Crystal, Space group, Theory, Remark, ΔE_mix vs. Pmm2 Al₅Sb₃Se₃ and Pmm2 Ga₅Sb₃Se₃ [meV/atom]
Al₂Ga₃Sb₃Se₃, Pmm2, MS0, doubtful: it includes the strain energy of another functional's geometry, 21.64